Calculated properties

At the HSE06 level, tetragonal NbWAl in I4mm (on the lattice of VWAl) shows a density of electronic states g(E) within roughly 0.2 eV on either side of the Fermi level of 0.313 states/eV per atom and a mean magnitude of the group velocity on the Fermi surface of 5.024 10⁵ m/s.
According to mBEEF, tetragonal ScZrCoZn in P4mm (+4.5% shear strain between [001] and [100]) has a density of electronic states g(E) within roughly 0.2 eV on either side of the Fermi level of 0.709 states/eV per atom, a mean magnitude of the group velocity on the Fermi surface of 2.874 10⁵ m/s, a spin polarization around the Fermi energy of -1.74 % and a maximum site-projected spin moment of 1.505 μ_B.
According to optB88-vdW, orthorhombic MgPtPdGe in Pmmm has a density of electronic states g(E) within roughly 0.2 eV on either side of the Fermi level of 0.468 states/eV per atom and a mean magnitude of the group velocity on the Fermi surface of 6.078 10⁵ m/s.
At the HSE06 level, monoclinic AuInTe4 in C2/m (+1.5% biaxial strain in the (001) plane) shows a density of electronic states g(E) within roughly 0.2 eV on either side of the Fermi level of 0.110 states/eV per atom, a strain energy of 2.813 meV/atom and an average in-plane stress (σxx + σyy)/2 (tensile > 0) of 0.942 GPa.
At the N12 level, tetragonal La3FeSb in P4mm shows a density of electronic states g(E) within roughly 0.2 eV on either side of the Fermi level of 0.848 states/eV per atom.
At the r²SCAN+rVV10 level, trigonal Au2Ga2Sn in P-3m1 shows a density of electronic states g(E) within roughly 0.2 eV on either side of the Fermi level of 0.386 states/eV per atom.
At the r2SCAN level, LaCu4 in I4/mmm shows a density of electronic states g(E) within roughly 0.2 eV on either side of the Fermi level of 0.410 states/eV per atom, a ħω_p (directional average) of 5.005 eV, an in-plane Drude plasma frequency of 5.251 eV, a Drude plasma energy ħω_p along the c axis of 4.473 eV, a bulk resistivity × MFP, directional mean of 13.43 10⁻¹⁶ Ω m² and a basal-plane ρλ of 12.37 10⁻¹⁶ Ω m².
According to HSE06, cubic RhAl3 in Pm-3n has a density of electronic states g(E) within roughly 0.2 eV on either side of the Fermi level of 0.167 states/eV per atom.
According to OFR2, hexagonal HfV2B6 in P6/mmm has a density of electronic states g(E) within roughly 0.2 eV on either side of the Fermi level of 0.380 states/eV per atom.
According to BLYP, orthorhombic TiFeO3 in Amm2 has a density of electronic states g(E) within roughly 0.2 eV on either side of the Fermi level of 0.392 states/eV per atom, a spin polarization around the Fermi energy of -99.79 % and a maximum site-projected spin moment of 3.557 μ_B. Experiment gives TiFeO3 (R-3) an ordered moment of 4 μB (for Fe, approximate, neutron diffraction).
At the r2SCAN level, ZnSiAs2 in R3m (+2% biaxial strain in the (11-20) plane, other dimensions held) shows a density of electronic states g(E) within roughly 0.2 eV on either side of the Fermi level of 0.104 states/eV per atom, a strain energy of 8.257 meV/atom and an average in-plane stress (σxx + σyy)/2 (tensile > 0) of 2.909 GPa.
According to HSE12s+SOC, orthorhombic tantalum disilicide in Cmcm has a density of electronic states g(E) within roughly 0.2 eV on either side of the Fermi level of 0.328 states/eV per atom.
At the MS-PBEl level, trigonal Pt3Si2 in P-3m1 shows a density of electronic states g(E) within roughly 0.2 eV on either side of the Fermi level of 0.378 states/eV per atom.
At the PBEsol level, IrPt3 in Pm-3m shows a density of electronic states g(E) within roughly 0.2 eV on either side of the Fermi level of 1.489 states/eV per atom, a ħω_p (directional average) of 8.320 eV and a bulk resistivity × MFP, directional mean of 3.961 10⁻¹⁶ Ω m².
At the HSE06 level, trigonal LiMn3S4F2 in P-3m1 (+1% uniaxial strain along [11-20]) shows a density of electronic states g(E) within roughly 0.2 eV on either side of the Fermi level of 0.135 states/eV per atom, a spin polarization around the Fermi energy of 100 % and a maximum site-projected spin moment of 4.276 μ_B.
At the AM05 level, HfZr3C2N2 in Cmmm shows a density of electronic states g(E) within roughly 0.2 eV on either side of the Fermi level of 0.253 states/eV per atom.
According to rVV10, tetragonal NbPd2Zn3 in P4mm has a density of electronic states g(E) within roughly 0.2 eV on either side of the Fermi level of 0.498 states/eV per atom.
At the HISS level, orthorhombic Sc2AgCu in Cmcm shows a density of electronic states g(E) within roughly 0.2 eV on either side of the Fermi level of 0.498 states/eV per atom.
At the LDA level, rhombohedral MnHgSe2 in R-3m shows a density of electronic states g(E) within roughly 0.2 eV on either side of the Fermi level of 0.370 states/eV per atom, a mean magnitude of the group velocity on the Fermi surface of 3.410 10⁵ m/s, a spin polarization around the Fermi energy of -21.95 % and a maximum site-projected spin moment of 3.006 μ_B.
At the PBEsol level, MgZn6In in P-6m2 shows a density of electronic states g(E) within roughly 0.2 eV on either side of the Fermi level of 0.333 states/eV per atom.
According to LDA, trigonal TiNb2CN2 in P-3m1 has a density of electronic states g(E) within roughly 0.2 eV on either side of the Fermi level of 0.452 states/eV per atom.
According to vdW-DF-C09, NaO3 in P21 (-1% uniaxial strain along [001]) has a density of electronic states g(E) within roughly 0.2 eV on either side of the Fermi level of 1.133 states/eV per atom, a strain energy of 0.041 meV/atom and a uniaxial normal stress (compression negative) of -0.064 GPa.
At the optB88-vdW level, tetragonal ScV3Ru4 in P4/mmm shows a density of electronic states g(E) within roughly 0.2 eV on either side of the Fermi level of 1.168 states/eV per atom.
According to r²SCAN+rVV10, tetragonal Sr2AgO4 in I4/mmm has a density of electronic states g(E) within roughly 0.2 eV on either side of the Fermi level of 0.091 states/eV per atom.
At the PBEsol+SOC level, monoclinic Sn2GePb5 in Pm (+4.5% biaxial strain in the (001) plane, other dimensions held) shows a density of electronic states g(E) within roughly 0.2 eV on either side of the Fermi level of 0.200 states/eV per atom.
According to r²SCAN+rVV10, SrCd4 in I4/mmm has a density of electronic states g(E) within roughly 0.2 eV on either side of the Fermi level of 0.494 states/eV per atom.
At the LDA level, Ti3Mn2Fe in P4/mmm (+1.5% biaxial strain in the (001) plane) shows a density of electronic states g(E) within roughly 0.2 eV on either side of the Fermi level of 0.943 states/eV per atom and a maximum site-projected spin moment of 0.000 μ_B.
At the HSE06 level, trigonal ordered Ba0.5Sr0.5ZnSi in P-3m1 (remark: doubtful: the k-mesh, or the interpolation on it, may be too coarse) shows a density of electronic states g(E) within roughly 0.2 eV on either side of the Fermi level of 0.145 states/eV per atom.
According to LDA, InNiBi in F-43m (on the lattice of InNiSb) has a density of electronic states g(E) within roughly 0.2 eV on either side of the Fermi level of 0.363 states/eV per atom, a mean magnitude of the group velocity on the Fermi surface of 8.321 10⁵ m/s and a maximum site-projected spin moment of 0.000 μ_B.
At the optB86b-vdW level, tetragonal LaTaSi in P4/nmm (remark: doubtful) shows a density of electronic states g(E) within roughly 0.2 eV on either side of the Fermi level of 0.666 states/eV per atom.
At the r²SCAN+SOC level, tetragonal BaNiPF in P4/nmm (+1.6% biaxial strain in the (001) plane) shows a density of electronic states g(E) within roughly 0.2 eV on either side of the Fermi level of 0.371 states/eV per atom, a strain energy of 2.521 meV/atom and an average in-plane stress (σxx + σyy)/2 (tensile > 0) of 1.545 GPa.
According to MS-PBEl, tetragonal La2Sc2Si2N in I4/mmm has a density of electronic states g(E) within roughly 0.2 eV on either side of the Fermi level of 0.791 states/eV per atom.